Computed values

[HSE06] m-HfO₂, La(Hf)-Ta(Hf) pair: net spin moment at charge +1 = 1 μ_B, net spin moment at charge 0 = 0 μ_B, net spin moment at charge -1 = 1 μ_B, net spin moment at charge -2 = 2 μ_B